Computed values

| compound | symmetry | system | functional | remark | theoretical widest gap near the Fermi level [eV] | theoretical gap between filled and empty levels [eV] | lab value |
|---|---|---|---|---|---|---|---|
| delafossite silver indium oxide | R-3m | substitutional lutetium on the indium site, substitution level 1/7 | DSH | - | 2.595 | 2.595 | undoped AgInO2 (R-3m): band gap = 2.0 eV |
| rutile titanium dioxide | P4_2/mnm | substitutional selenium on the oxygen site, substitution level 1/32 | DFT (LDA) | - | 1.244 | 1.244 | undoped TiO2 (rutile, P42/mnm): band gap = 3.03 eV |
| NiZnGeO4 | Cmcm | - | PBEsol+U | not the ground state | 1.790 | 1.790 | - |
| CuIn4AlSe8 | P-42m | substitutional sulfur on the selenium site (next to 1 Al and 2 In), 6.25% S substitution | hybrid DFT (HSE06) | - | 1.296 | 1.296 | - |